Calculated properties

DFT (LDA) gives CO2 (space group P42/mnm) (at 0.5 GPa) (remark: doubtful) a direction-averaged hole mass mh (harmonic mean) of 2.646 mₑ.
DFT-r2SCAN predicts that Co₂IrW (space group Cmcm) (+1.6% (010) biaxial strain) has a net magnetization of 0.41 Bohr magnetons per atom.
EAM (force field) predicts that Ag₃Pt₂ (space group R3̄m) has a lowest optical phonon frequency at Γ (imaginary shown as negative) of 37.71 1/cm.
DFT-r2SCAN gives Ba₂CaRuSe₆ (space group I4/m) (+1.2% (001) biaxial strain) a mean atomic volume of 28.2 Å3/atom.
rev-vdW-DF2 gives C₂I₆SiY₆ (space group C2/m) a formation energy from the elements of -1.28 eV/atom.
DFT-r2SCAN gives CuTa₄ (space group I4/m) a second-order elastic constant C33 of 240.3 GPa, a second-order elastic constant C44 of 61.64 GPa, a Hill-averaged Poisson ratio of 0.425, a longitudinal acoustic velocity (polycrystalline average) of 3.899 km s⁻¹, a speed of sound (shear waves, polycrystal) of 1.405 km s⁻¹ and an elastic-constant Debye temperature TD of 184.8 K.
DFT-PBEsol predicts that YNi2B2 (space group Fddd) (-2% uniaxial strain along [001]) has a calculated VBM–CBM gap of 0.00 eV.
TASK predicts that ordered In₀.₈Ga₀.₂P₀.₆As₀.₄ (space group Imm2) has a threshold energy for strong absorption (10 per micrometer) of 2.565 eV, a reflectivity at 589 nm of 28.81 %, an index of refraction n for 589 nm light of 3.301, an optical extinction coefficient at a wavelength of 589 nm of 0.221, an index of refraction n for 193 nm light of 1.825 and an optical extinction coefficient at a wavelength of 193 nm of 2.316.
MACE-MPA-0 (machine-learned potential) predicts that Fe7InAl4 (space group P-3m1) (remark: without LO-TO splitting) has a highest Γ-point phonon frequency of 315 1/cm.
SG4 gives C8H20Cl4Se2Sn (space group P21/c) (at 2 GPa) an electron effective mass of 1.90 mₑ.
rSCAN gives GaMoO₂ (space group R3̄m) a calculated VBM–CBM gap of 0.00 eV.
TM predicts that AgNbO3 (space group C2/m) has a threshold energy for strong absorption (10 per micrometer) of 2.872 eV, a reflectivity at 589 nm of 21.73 %, an index of refraction n for 589 nm light of 2.746, an optical extinction coefficient at a wavelength of 589 nm of 0.004, an index of refraction n for 193 nm light of 2.168 and an optical extinction coefficient at a wavelength of 193 nm of 1.125.
SCAN gives AsIn₄NSb₂ (space group P3m1) a density of electronic states g(E) within roughly 0.2 eV on either side of the Fermi level of 0.197 states/eV per atom.
r²SCAN+D3(BJ) predicts that TiSeS (space group P-4m2) has a second-order elastic constant C33 of 28.19 GPa, a second-order elastic constant C44 of 8.49 GPa and a Hill-averaged Poisson ratio of 0.283.
DFT-r2SCAN predicts that Bi₂GeN (space group P6₃/mmc) (lattice fixed to that of Sc₂GeN) has a density of electronic states g(E) within roughly 0.2 eV on either side of the Fermi level of 0.389 states/eV per atom.
DFT-PBEsol gives CTi₂Zr (space group Cmmm) a density of electronic states g(E) within roughly 0.2 eV on either side of the Fermi level of 0.903 states/eV per atom and an average Fermi velocity of 2.702 10⁵ m/s.
DFT-HSE06 predicts that Ag₃LaSb₂ (space group P3̄m1) (strained +2.25% in shear between [11̄00] and [112̄0]) (remark: doubtful: the gap is so narrow that the bands may be crossed or inverted) has a calculated VBM–CBM gap of 0.09 eV.
DFT-PBEsol gives Fe₄Ni₅Pd₄ (space group I4/m) a lattice constant a of 9.351 angstrom, a unit cell dimension c of 3.617 angstrom, a ρ of 9.896 g/cm^3 and a mean nearest-neighbour distance of 2.477 angstrom.
DFT-HSE06 gives Be₂Cd₃Se₃Te₂ (space group R3m) a calculated minimum direct energy gap of 1.210 eV.
DFT-HSE06 predicts that AgCuYZn (space group F4̄3m) has a density of electronic states g(E) within roughly 0.2 eV on either side of the Fermi level of 0.557 states/eV per atom and an average Fermi velocity of 6.406 10⁵ m/s.
HSE12s gives MgNi₂ (space group Pnma) a calculated VBM–CBM gap of 0.00 eV.
rSCAN predicts that OSc₃ (space group P6₃22) (+1.5% (0001) biaxial strain) has a density of electronic states g(E) within roughly 0.2 eV on either side of the Fermi level of 1.256 states/eV per atom.
GLLB-SC gives ordered MoOI₀.₅Cl₃.₅ (space group P1) (at 0.5 gigapascals) an electron effective mass of 1.65 mₑ.
When unstrained SiC (4H, P63mc) is measured, the electron mass is 0.36 m_e (300 K). DFT-HSE06 gives 4H-silicon carbide (strained +1.5% in shear between [11̄00] and [112̄0]) an electron effective mass of 0.35 mₑ.
DFT-HSE06 predicts that Ag₇Bi₃ (space group C2/m) has a formation energy from the elements of 0.05 eV/atom.
PET-OMAD-S (machine-learned potential) gives ordered Zr₀.₅Ti₀.₅AsSe (space group C2/m) a speed of sound (shear waves, polycrystal) of 3.073 km s⁻¹ and an elastic-constant Debye temperature TD of 381.5 K.
DFT-r2SCAN predicts that wurtzite beryllium telluride has a mean atomic volume of 22.7 Å3/atom.
EAM (force field) gives AgFe₂Ti₃ (space group P4/mmm) a second-order elastic constant C44 of 69.35 GPa, a Hill-averaged Poisson ratio of 0.362, a longitudinal acoustic velocity (polycrystalline average) of 5.142 km s⁻¹, a speed of sound (shear waves, polycrystal) of 2.391 km s⁻¹ and an elastic-constant Debye temperature TD of 322.1 K.
vdW-DF2 predicts that AuLa₃O₆ (space group P2/m) has a mean atomic volume of 16.9 Å3/atom.
DFT-r2SCAN gives CMn₂Si₂Ti₂ (space group I4/mmm) (lattice fixed to that of Mn₂Zr₂CSi₂) a density of electronic states g(E) within roughly 0.2 eV on either side of the Fermi level of 0.440 states/eV per atom, a DOS spin polarization near EF of 27.08 % and a largest on-site spin moment of 2.713 Bohr magnetons.
LDA (VWN) predicts that SrCaRu2O6 (space group P4/mmm) has a density of electronic states g(E) within roughly 0.2 eV on either side of the Fermi level of 0.700 states/eV per atom, a DOS spin polarization near EF of 12.82 % and a largest on-site spin moment of 0.806 Bohr magnetons.
DFT-PBEsol predicts that NbNiPt₂ (space group I4/mmm) has a second-order elastic constant C13 of 208.1 GPa, a second-order elastic constant C33 of 401.4 GPa, a second-order elastic constant C44 of 140.2 GPa, a Hill-averaged Poisson ratio of 0.308, a longitudinal acoustic velocity (polycrystalline average) of 5.226 km s⁻¹ and a speed of sound (shear waves, polycrystal) of 2.755 km s⁻¹.